{"compound": "cubic RuMoTi2", "space_group": "No. 225", "method": "WC", "remark": "without LO-TO splitting", "highest zone-center phonon frequency [cm⁻¹]": 273}
{"compound": "tetragonal Sc2LiNaSe4", "space_group": "No. 82", "method": "GGA-PBEsol", "elastic constant C13 [GPa]": 27.46, "elastic constant C33 [GPa]": 27.65, "elastic constant C44 [GPa]": 9.51, "Poisson's ratio (Hill average)": 0.408, "longitudinal speed of sound in a polycrystal [km/s]": 3.344, "transverse speed of sound in a polycrystal [km/s]": 1.318}